First-principles data

harmonic transition-state theory on optB88-vdW//rev-vdW-DF2 predicts that the reaction Ir(EtCp)(cod)* + O* → Ir(cyclo[C(CHCH3)CHCHCHCH])(cod)* + OH* on Ir(111) (cod: 1,5-cyclooctadiene) (remark: the same calculation in rev-vdW-DF2 missed its lab check on barriers) has a log10 k_fwd (s⁻¹ per site, unit coverages) at 200 °C of 1.3, a log10 k_fwd (s⁻¹ per site, unit coverages) at 300 °C of 3.4, a log10 k_fwd (s⁻¹ per site, unit coverages) at 400 °C of 5.0 and a log10 of the reverse rate coefficient in s⁻¹ per surface site at 300 °C, for unit coverages of the reacting species of -16.7.

harmonic transition-state theory on r2SCAN+rVV10//rev-vdW-DF2 predicts that the elementary step SiHBr₂* → SiHBr* + Br* on the Si-terminated (210) surface of TiSi (cell with b < c < a) (remark: the same calculation in rev-vdW-DF2 missed its lab check on barriers) has a log10 of the forward rate coefficient in s⁻¹ at 200 °C of 11.4, a log10 of the forward rate coefficient in s⁻¹ at 300 °C of 11.7, a log10 of the forward rate coefficient in s⁻¹ at 400 °C of 11.8 and a log10 of the reverse rate coefficient in s⁻¹ per surface site at 300 °C, for unit coverages of the reacting species of 11.1.

harmonic transition-state theory on optB88-vdW//rev-vdW-DF2 predicts that N₂H₄* decomposition to 2 NH₂* on the (0001) surface of ruthenium already carrying 1.9 cyclopentadienyl (Cp) groups per square nanometer (in-plane cell area 1.59 nm²) (remark: the same calculation in rev-vdW-DF2 missed its lab check on clean surfaces' barriers) has a log10 of the forward rate coefficient in s⁻¹ at 200 °C of 10.8, a log10 of the forward rate coefficient in s⁻¹ at 300 °C of 11.3, a log10 of the forward rate coefficient in s⁻¹ at 400 °C of 11.6 and a log10 of the reverse rate coefficient in s⁻¹ per surface site at 300 °C, for unit coverages of the reacting species of -6.3.

harmonic transition-state theory on optB88-vdW//rev-vdW-DF2 gives BH₂OH* dissociation to BHOH* + H* at the (110) surface of molybdenum (remark: the same calculation in rev-vdW-DF2 missed its lab check on barriers) a log10 of the forward rate coefficient in s⁻¹ at 200 °C of 10.4, a log10 of the forward rate coefficient in s⁻¹ at 300 °C of 11.0, a log10 of the forward rate coefficient in s⁻¹ at 400 °C of 11.3, a log10 of the reverse rate coefficient in s⁻¹ per surface site at 300 °C, for unit coverages of the reacting species of 8.9 and a log10 of the reaction probability per incident gas molecule at 300 °C of 0.0.

harmonic transition-state theory on r2SCAN+rVV10//rev-vdW-DF2 predicts that HI* dissociation to H* and I* on the Si-terminated NiSi₂(111) surface (remark: the same calculation in rev-vdW-DF2 missed its lab check on barriers) has a log10 of the forward rate coefficient in s⁻¹ at 200 °C of 11.1, a log10 of the forward rate coefficient in s⁻¹ at 300 °C of 11.4, a log10 of the forward rate coefficient in s⁻¹ at 400 °C of 11.5, a log10 of the reverse rate coefficient in s⁻¹ per surface site at 300 °C, for unit coverages of the reacting species of -1.9 and a log10 of the reaction probability per incident gas molecule at 300 °C of -1.1.

harmonic transition-state theory on optB88-vdW//rev-vdW-DF2 gives the reaction Mo(N(CH3)2)2(NH2)* → Mo(N(CH3)2)2(NH)* + H* on Mo/N-terminated β-Mo2N(001) (remark: the same calculation in rev-vdW-DF2 missed its lab check on barriers) a log10 of the forward rate coefficient in s⁻¹ at 200 °C of 1.5, a log10 of the forward rate coefficient in s⁻¹ at 300 °C of 3.4, a log10 of the forward rate coefficient in s⁻¹ at 400 °C of 4.7 and a log10 of the reverse rate coefficient in s⁻¹ per surface site at 300 °C, for unit coverages of the reacting species of 2.2.

harmonic transition-state theory on rev-vdW-DF2 gives the surface reaction Si₃H₈* + F* → SiH₃SiH₂SiH₂* + HF* on the Si-terminated (111) surface of C54 TiSi₂ (remark: this method missed its lab check on barriers) a log10 k_fwd (s⁻¹ per site, unit coverages) at 200 °C of -2.5, a log10 k_fwd (s⁻¹ per site, unit coverages) at 300 °C of 0.2, a log10 k_fwd (s⁻¹ per site, unit coverages) at 400 °C of 2.0 and a log10 of the reverse rate coefficient in s⁻¹ per surface site at 300 °C, for unit coverages of the reacting species of 6.3.

harmonic transition-state theory on rev-vdW-DF2 predicts that RhCl(CO)* → RhCl* + CO* on Rh(211) (remark: this method missed its lab check on barriers) has a log10 of the forward rate coefficient in s⁻¹ at 200 °C of 10.1, a log10 of the forward rate coefficient in s⁻¹ at 300 °C of 10.6, a log10 of the forward rate coefficient in s⁻¹ at 400 °C of 11.0 and a log10 of the reverse rate coefficient in s⁻¹ per surface site at 300 °C, for unit coverages of the reacting species of 9.1.

harmonic transition-state theory on RPBE//rev-vdW-DF2 predicts that the decomposition of adsorbed COOH to adsorbed CO₂ and adsorbed H on the nitrogen-terminated (10-11) face of ε-TaN has a log10 of the forward rate coefficient in s⁻¹ at 200 °C of 8.9, a log10 of the forward rate coefficient in s⁻¹ at 300 °C of 9.5, a log10 of the forward rate coefficient in s⁻¹ at 400 °C of 10.0 and a log10 of the reverse rate coefficient in s⁻¹ per surface site at 300 °C, for unit coverages of the reacting species of 0.1.

harmonic transition-state theory on optB88-vdW//rev-vdW-DF2 gives the reaction CH3C(O)CHC(CH2)O* → CH3C(O)CHCCH2* + O* on Sc/Si-terminated ScSi(010) (axes c < a < b) (remark: the same calculation in rev-vdW-DF2 missed its lab check on barriers; the program warned about an electronic state) a log10 of the forward rate coefficient in s⁻¹ at 200 °C of -0.3, a log10 of the forward rate coefficient in s⁻¹ at 300 °C of 1.9, a log10 of the forward rate coefficient in s⁻¹ at 400 °C of 3.6 and a log10 of the reverse rate coefficient in s⁻¹ per surface site at 300 °C, for unit coverages of the reacting species of -0.4.

harmonic transition-state theory on r2SCAN+rVV10//rev-vdW-DF2 gives the reaction cyclo[CH(SiH)CHCHCHCH]* → (Cp)* + SiH* on Co/Si-terminated CoSi(100) (remark: the same calculation in rev-vdW-DF2 missed its lab check on barriers; the slab's lower magnetic state isn't used) a log10 of the forward rate coefficient in s⁻¹ at 200 °C of 4.9, a log10 of the forward rate coefficient in s⁻¹ at 300 °C of 6.5, a log10 of the forward rate coefficient in s⁻¹ at 400 °C of 7.7 and a log10 of the reverse rate coefficient in s⁻¹ per surface site at 300 °C, for unit coverages of the reacting species of 8.8.

harmonic transition-state theory on RPBE//rev-vdW-DF2 predicts that the elementary step Al(C₂H₅)I₂* → AlI₂* + C₂H₅* on Al₃Sc(111) with mixed Al/Sc termination has a log10 of the forward rate coefficient in s⁻¹ at 200 °C of -0.2, a log10 of the forward rate coefficient in s⁻¹ at 300 °C of 2.0, a log10 of the forward rate coefficient in s⁻¹ at 400 °C of 3.6, a log10 of the reverse rate coefficient in s⁻¹ per surface site at 300 °C, for unit coverages of the reacting species of 7.3 and a log10 of the reaction probability per incident gas molecule at 300 °C of -6.7.

harmonic transition-state theory on rev-vdW-DF2 gives the reaction N2* → 2 N* on N/Ti-terminated TiN(100) (remark: this method missed its lab check on barriers; a much lower path may exist) a log10 of the forward rate coefficient in s⁻¹ at 200 °C of -26.2, a log10 of the forward rate coefficient in s⁻¹ at 300 °C of -19.7, a log10 of the forward rate coefficient in s⁻¹ at 400 °C of -15.1, a log10 of the reverse rate coefficient in s⁻¹ per surface site at 300 °C, for unit coverages of the reacting species of 3.8 and a log10 of the reaction probability per incident gas molecule at 300 °C of -30.9.

harmonic transition-state theory on r2SCAN+rVV10//rev-vdW-DF2 gives the reaction Si(CH3)3(N(C(CH3)(NCH(CH3)2))(CH(CH3)2))* → iPr-amd* + Si(CH3)3* on Co(0001) (iPr-amd: N,N'-diisopropylacetamidinate) (remark: the same calculation in rev-vdW-DF2 missed its lab check on barriers) a log10 of the forward rate coefficient in s⁻¹ at 200 °C of -4.4, a log10 of the forward rate coefficient in s⁻¹ at 300 °C of -1.8, a log10 of the forward rate coefficient in s⁻¹ at 400 °C of 0.1, a log10 of the reverse rate coefficient in s⁻¹ per surface site at 300 °C, for unit coverages of the reacting species of -13.5 and a log10 of the reaction probability per incident gas molecule at 300 °C of -9.9.

harmonic transition-state theory on RPBE//rev-vdW-DF2 predicts that the reaction SiF3N(CH3)2* → N(CH3)2* + SiF3* on Si-terminated NbSi2(10-12) (remark: DFT didn't follow the whole path; the reactant is unbound in this method, so this means little) has a log10 of the forward rate coefficient in s⁻¹ at 200 °C of 2.9, a log10 of the forward rate coefficient in s⁻¹ at 300 °C of 4.4 and a log10 of the forward rate coefficient in s⁻¹ at 400 °C of 5.4.

harmonic transition-state theory on rev-vdW-DF2 predicts that the reaction cyclo[C(CCH2)CHCHCHCH]* → cyclo[C(CCH2)CCHCHCH]* + H* on Ru/Si-terminated CsCl-type RuSi(110) (remark: this method missed its lab check on barriers; the barrier may be too low, as DFT didn't follow the whole path) has a log10 of the forward rate coefficient in s⁻¹ at 200 °C of 5.1, a log10 of the forward rate coefficient in s⁻¹ at 300 °C of 6.7, a log10 of the forward rate coefficient in s⁻¹ at 400 °C of 7.8, a log10 of the reverse rate coefficient in s⁻¹ per surface site at 300 °C, for unit coverages of the reacting species of 4.3 and a log10 of the reaction probability per incident gas molecule at 300 °C of 0.0.